Computed values

HSE gives Ta₃AgAu₂ in No. 12 a bulk modulus K of 196 GPa. GGA-PBEsol predicts that ordered Hf₀.₅Zr₀.₅Al₂ in No. 216 has a bulk modulus K of 122 GPa. GGA-PBEsol predicts that Y₂OH₄ in No. 166 has a bulk modulus K of 111 GPa. GGA-PBEsol gives CaCu₂InS₄ in No. 121 a bulk modulus K of 67 GPa. PET-MAD-S 1.6 (machine-learned potential) gives B₅N₃Sb₂ in No. 44 a bulk modulus K of 90 GPa. PET-OMAD-S (machine-learned potential) predicts that Sr₂Pb in No. 225 has a bulk modulus K of 20 GPa. rVV10 predicts that ZrClBr₂ in No. 40 has a bulk modulus K of 18 GPa. GGA-PBEsol gives Mg₂PdGa₃ in No. 25 a bulk modulus K of 69 GPa. HSE06+D3(BJ) gives GeSSe in No. 14 a bulk modulus K of 18 GPa. HISS gives Ti₂Ni₂InSb in No. 122 a bulk modulus K of 147 GPa. PET-MAD-S 1.6 (machine-learned potential) predicts that Rb4SeS5 in Cm has a bulk modulus K of 17 GPa. PET-OMAD-S (machine-learned potential) predicts that ScLiZnAl in F-43m has a bulk modulus K of 68 GPa. PET-MAD-S 1.6 (machine-learned potential) gives BeCdSSe in No. 26 a bulk modulus K of 68 GPa. GGA-PBEsol gives Ba₂BO₃Br in No. 164 a bulk modulus K of 49 GPa. r²SCAN gives LiFeI₄ in No. 82 a bulk modulus K of 7 GPa. MACE-MPA-0 (machine-learned potential) predicts that MgInGa₄Se₈ in No. 216 has a bulk modulus K of 58 GPa. GGA-PBEsol predicts that Ag₃TaSe₂Te₂ in No. 35 has a bulk modulus K of 25 GPa. PET-MAD-S 1.6 (machine-learned potential) gives In2AlGaS4 in Cm a bulk modulus K of 34 GPa. HSE gives BaMgPt₂Zn in No. 119 a bulk modulus K of 74 GPa. MACE-MPA-0 (machine-learned potential) predicts that K2HgTe2 in I4/mmm (remark: doubtful: it relaxed to a cell whose proportions differ from the given one's by over 8%) has a bulk modulus K of 9 GPa. rVV10 gives Ti₃S₃Se₂Te in No. 8 a bulk modulus K of 36 GPa. GGA-PBEsol predicts that PdSn₂ in No. 58 has a bulk modulus K of 85 GPa. PET-OMAD-S (machine-learned potential) predicts that HgZn₅S₃Te₃ in No. 156 has a bulk modulus K of 55 GPa. PET-OMAD-S (machine-learned potential) gives ScYN2 in P-3m1 a bulk modulus K of 179 GPa. r²SCAN gives RbI in P63/mmc a bulk modulus K of 11 GPa. Experimentally, RbI (Fm-3m) has a bulk modulus of 11.1 GPa (300 K). LDA predicts that AuAgF₆ in No. 149 has a bulk modulus K of 58 GPa. PET-OMAD-S (machine-learned potential) predicts that BaSrAuBi in F-43m has a bulk modulus K of 36 GPa. PET-OMat-S (machine-learned potential) predicts that CsRhSe₂ in No. 164 has a bulk modulus K of 50 GPa. GGA-PBEsol gives In5GaAs2P2Sb2 in C2 a bulk modulus K of 55 GPa. PET-OMAD-S (machine-learned potential) predicts that MgRhZn in No. 107 has a bulk modulus K of 98 GPa. GFN1-xTB (tight binding) gives InAl₂P₂As in No. 156 a bulk modulus K of 66 GPa. GAM predicts that SrY₂Te₄ in No. 10 has a bulk modulus K of 27 GPa.